Within LDA, wurtzite-structure GaN with 33.3% of its cation sites occupied by Y ((0001) film, +1% epitaxial strain, one Ga₃₂Y₁₆N₄₈ SQS supercell, single-domain state) (remark: not checked against measurements) is found to have an e33 of 2.17 C/m², an e31 of -0.67 C/m², an e15 of -0.31 C/m² and an e31,f of -1.91 C/m². a perovskite superlattice with SrTiO₃ and SrHfO₃ layered parallel to the (001) plane (1/1 cation-layer stacking, stress-free) was studied in GGA-PBEsol (remark: not checked against measurements), where its formation energy relative to 0.5 perovskite SrTiO₃ + 0.5 perovskite SrHfO₃ equals 59.3 meV per formula unit. Within LAK on r2SCAN geometries, an O atom (bonded to 3 In and 1 Ga at 1.92 to 2.44 Å) in amorphous mixed oxide of indium, gallium and zinc in the atomic proportions 3:2:1 (quenched sample no. 1, free of defects) (remark: such values missed their lab check; a learned potential made the glass) is found to have a ¹⁷O quadrupole coupling constant (C_Q) of 2.91 MHz. Within RPBE//rev-vdW-DF2, NH₂ on O/Mo(110) at an O precoverage of 10.7 atoms/nm² (simulation cell of 1.12 nm² in the surface plane) (remark: the same calculation in rev-vdW-DF2 missed its lab check on clean surfaces; the layer has a lower arrangement that the search missed) is found to have a formation energy with NH₃(g) and H₂(g) as reference states of -0.57 eV and a shift in adsorption energy vs. the clean surface (positive if weaker) of 0.17 eV. The band of the antisymmetric Si-H stretch of SiH2 bonded to C and Si (one mode per cell) at the reacting site after the step SiH3CH3(g) → SiH2CH3* + H* (at an adatom and the nearest rest atom (bare Si and bare Si)) on clean Si(111)-2×2 with adatoms (1.5 nm² cell) was studied in GGA-PBEsol (remark: the product may have lower forms), where its mean bond length ⟨r⟩ of the stretching bonds equals 1.504 Å. Within rev-vdW-DF2, an ordered monolayer of the thiol C11H24OS (R-SH → RS* + ½ H2, R = 11-hydroxyundecyl) on clean Ru(0001) (grafting density 5.29 molecules/nm², 1 per simulation cell) is found to have a number of gauche defects in the tails of 0 per cell, an average number of molecule–surface bonds of 3 per molecule and an average S–Ru bond length (molecule–surface) of 2.34 Å. Within r2SCAN+rVV10, wurtzite AlN co-doped with Zn (25% of cation sites) and Zr (25% of cation sites) (fully relaxed Al₂₄Zn₁₂Zr₁₂N₄₈ supercell, one special quasi-random structure) (remark: this method missed its lab check) is found to have an ε∞,⊥ of 5.73 and an ε∞ parallel to c of 5.93. The initial uptake of bis(acetylacetonato)dioxomolybdenum after the inhibitor acetylacetone (enol) (100 Pa; a full layer wherever it stays) on uncovered Mo(110) vs. NH₂/NH-terminated amorphous Si₃N₄ (4.3 and 4.3 per nm² respectively) (partial pressure of the precursor: 10 Pa) was studied in transition-state theory on optB88-vdW//r2SCAN+rVV10 (no better than guessing on published processes) (remark: r2SCAN+rVV10 missed its lab check on sticking probabilities; first steps on ideal surfaces, not a film's selectivity; one patch of a glass that a learned potential made; the limits are for a further step that takes 1 s or no time; the slab has a lower form; this approach missed its lab check on selectivity; uptake on Mo(110) is rough; uptake on Si3N4 may be too low), where its lower bound on the base-10 logarithm of the uptake rate on Mo(110) relative to Si₃N₄ at 150 °C equals -16.3, its lower bound on the base-10 logarithm of the uptake rate on Mo(110) relative to Si₃N₄ at 250 °C equals 22.5, its lower bound on the base-10 logarithm of the uptake rate on Mo(110) relative to Si₃N₄ at 350 °C equals 16.8, its upper bound for the uptake rate on Mo(110) relative to that on Si₃N₄, as log10, at 150 °C equals 37.6, its upper bound for the uptake rate on Mo(110) relative to that on Si₃N₄, as log10, at 250 °C equals 30.5 and its upper bound for the uptake rate on Mo(110) relative to that on Si₃N₄, as log10, at 350 °C equals 25.7. non-polar orthorhombic (Pbcn) HfO2 with N on 9.38% of the anion sites and compensating vacancies on 4.69% of the O sites (stress-free, Hf32O55N6 cell) was studied in r2SCAN+rVV10, where its effective coordination number around Hf equals 5.6, its average length of bonds to Hf equals 2.080 Å, its effective coordination number around O equals 2.9, its average length of bonds to O equals 2.083 Å, its effective coordination number around N equals 3.1 and its average length of bonds to N equals 2.060 Å. the gas-phase dissociation Ta(NtBu)(NMe2)2 → Ta(NtBu)(NMe2) + NMe2 was studied in B2GP-PLYP-D3(BJ)//ωB97X-D3(BJ) (remark: not checked against measurements), where its bond dissociation energy at 0 K equals 3.96 eV. Within LDA, monoclinic (P21/c) ZrO₂ with Al on 12.5% of cation sites and F on 6.25% of anion sites (fully relaxed Zr₂₈Al₄O₆₀F₄ supercell, one special quasi-random structure) (remark: not checked against measurements) is found to have a min(apc, bpc, cpc) of 5.049 Å, a bpc (apc ≤ bpc ≤ cpc) of 5.093 Å and a longest pseudocubic axis of 5.278 Å. Within rev-vdW-DF2, the band of the bend of OH bonded to three Al (the higher in wavenumber of 2 such; 5 modes per cell) on hydroxylated α-Al2O3(1-102), with 4.1 terminal OH and 4.1 bridging OH per nm² (1.2 nm² cell) (remark: such values missed their lab check in r2SCAN+rVV10) is found to have an intensity-weighted mean harmonic frequency of 1239 1/cm. An O atom (bonded to 3 In and 1 Zn at 2.10 to 2.25 Å) in amorphous mixed oxide of indium, gallium and zinc in the atomic proportions 4:2:3 (quenched sample no. 3, free of defects) was studied in r2SCAN with semicore states (remark: such values missed their lab check; a learned potential made the glass), where its ¹⁷O quadrupole coupling constant (C_Q) equals 2.70 MHz. wurtzite-structure ZnO with 16.7% of its cation sites occupied by Mg ((0001) film, -2% epitaxial strain, one Zn₄₀Mg₈O₄₈ SQS supercell, single-domain state) was studied in LDA (remark: the same calculation in r2SCAN+rVV10 missed its lab check), where its effective piezoelectric coefficient d33,f of a clamped film along the film normal equals 4.17 pm/V. ZrO₂:Gd (12.5 cat%) in the monoclinic P21/c phase with compensating V_O on 3.12% of sites (lattice-matched to the polar phase's (111) plane under +2% biaxial strain, own minimum-energy orientation, cation disorder from a single Zr₂₈Gd₄O₆₂ SQS) was studied in LDA (remark: not checked against measurements), where its mean static k value at fixed strain equals 20.3, its static εzz at fixed strain, z along the film normal, the long axis at about 55° and the twofold axis at about 55° to z, and z within the obtuse angle equals 20.5, its mean electronic dielectric constant equals 5.28, its lowest principal clamped static permittivity ε^S equals 17.9, its median principal value of the static relative permittivity tensor, constant strain equals 20.9 and its largest principal static εr at constant strain equals 22.2. Within ωB97M-V/SMD//B3LYP-D4, the aqueous cleavage of the Si-O bond of Si(CH2Cl)(OH)2-OSiH3 (a cluster model of a low-k film or a silane's monolayer) by F⁻ (associative pathway, 3 additional explicit waters, etchant concentration 1 mol/L) (remark: this method missed its lab check; the change with temperature is unreliable) is found to have a Gibbs free energy barrier at 80 °C (largest rise from the reactants or any preceding minimum) of 74.3 kJ/mol and a log10 k (Eyring, per bond, k in s⁻¹, 80 °C, 1 M etchant) of 1.9. An I atom (bonded to Hf; one of 4 alike) of intact adsorbed HfI4 on α-cristobalite SiO2(101) with 4.9 single silanols per nm² (coverage 0.61 per nm²) was studied in PBEsol ΔSCF on r2SCAN+rVV10 geometries (remark: its lab check passed, but had no case like this), where its I 3d5/2 core-electron binding energy (CEBE) from the adsorbate-free substrate's vacuum level on a scale anchored to one measured line equals 625.25 eV. Within rev-vdW-DF2, an ordered monolayer of the thiol C4H10S (R-SH → RS* + H*, R = butyl, H* on a surface anion) on bare rutile TiO2(110) (grafting density 5.23 molecules/nm², 2 per simulation cell) (remark: sensitive to the slab's thickness; not every molecule is bonded to the surface; protons moved, so the layer isn't quite the equation's product) is found to have a number of gauche defects in the tails of 0 per cell, an average number of molecule–surface bonds of 0.5 per molecule and an adsorbate–surface S–Ti bond length of 2.39 Å. Hf₂Cd [I4/mmm] (r2SCAN-relaxed structure) was studied in HSE, where its a-axis ρ₀λ figure of merit in the constant-mean-free-path approximation equals 19.1 ×10⁻¹⁶ Ω m², its ρ₀λ product along c (constant mean free path approximation) equals 24.9 ×10⁻¹⁶ Ω m² and its ρλ (constant λ, from direction-averaged σ) equals 20.7 ×10⁻¹⁶ Ω m². Within PBEsol on r2SCAN+rVV10 geometries, the perovskite modification of LaAlO₃ (C2/c film in (001) orientation, strained 0% along both in-plane directions, a ≤ b in the pseudocubic basis) (remark: not checked against measurements; its symmetry isn't settled) is found to have an average Born effective charge of La along the a axis of 4.44 e, an avg. La Born effective charge (BEC, bb component) of 4.44 e, a mean lanthanum Born dynamical charge along c of 4.45 e, an average Born effective charge of Al along the a axis of 2.92 e, an avg. Al Born effective charge (BEC, bb component) of 2.92 e and a mean aluminum Born dynamical charge along c of 2.91 e. Within r2SCAN+rVV10, P21/c HfO₂ co-doped with 12.5% Al and 6.25% Ce on the cation sublattice, charge-compensated by vacancies on 3.12% of O sites (fully relaxed Hf₂₆Al₄Ce₂O₆₂ supercell, one special quasi-random structure) (remark: not checked against measurements) is found to have a total energy difference with respect to the polar Pca2_1 polymorph of -44.8 meV per formula unit. Within LDA, monoclinic (P21/c) Hf0.5Zr0.5O2 with Y on 6.25% of the cation sites, Ga on 6.25% of the cation sites and compensating vacancies on 3.12% of the O sites (stress-free, one quasi-random Hf14Zr14Y2Ga2O62 cell) (remark: not checked against measurements) is found to have a min(apc, bpc, cpc) of 5.091 Å, a bpc (apc ≤ bpc ≤ cpc) of 5.133 Å and a longest pseudocubic axis of 5.247 Å. Within HSE06 (partly with r2SCAN force constants) + T-matrix and Boltzmann transport, Mg at the Si position (Mg_Si) in β-Si₃N₄ (charge state 0, 2 unpaired spins, defect concentration 1e20 cm⁻³) (remark: the same calculation in r2SCAN missed its lab check; leaves out scattering by the defect's spin or reorientation; this method makes the pure crystal's conductivity far too high; the force constants are rough) is found to have an avg. phonon-defect relaxation rate 1/τ_def (f = 2 THz) of 3.8 ns⁻¹, an avg. phonon-defect relaxation rate 1/τ_def (f = 3 THz) of 42 ns⁻¹, an avg. phonon-defect relaxation rate 1/τ_def (f = 4 THz) of 85 ns⁻¹, an avg. phonon-defect relaxation rate 1/τ_def (f = 6 THz) of 340 ns⁻¹, an avg. phonon-defect relaxation rate 1/τ_def (f = 8 THz) of 220 ns⁻¹ and an avg. phonon-defect relaxation rate 1/τ_def (f = 12 THz) of 170 ns⁻¹. An O atom (bonded to 1 Ga and 2 Zn at 1.82 to 1.98 Å) in amorphous Ga-Zn-O with Ga:Zn = 1:2 (quenched sample no. 2, free of defects) was studied in HSE06 on r2SCAN geometries (remark: such values missed their lab check; a learned potential made the glass), where its ¹⁷O quadrupole coupling constant (C_Q) equals 4.81 MHz.